First-principles data

| crystal | case | method | remark | smallest-magnitude principal value of the ⁶⁷Zn hyperfine tensor [MHz] | zinc-67 hyperfine interaction along the principal axis of intermediate coupling strength [MHz] | ⁶⁷Zn A-tensor principal value (largest by magnitude) [MHz] |
|---|---|---|---|---|---|---|
| wurtzite ZnO | complex of a substitutional silver impurity at the zinc site and a substitutional nitrogen impurity at the oxygen site (Ag(Zn)–N(O)), charge -1, spin 1/2, about C3v symmetry, nucleus: Zn with 4 O at 1.97 to 2.01 Å, 2.96 Å from the atom with the most spin | HSE06 | the isotropic part lacks core polarization | -1.80 | -2.73 | -2.73 |